Task: estimate the MACE-MPA-0 (machine-learned potential) result for Be2ZnCdS4 in #6.
Answer: lowest optical phonon at the zone centre (negative if imaginary) 64.40 cm⁻¹

Q: What does r²SCAN give for In2Ga2P3Sb in #160?
A: The computed band gap is 0.00 eV.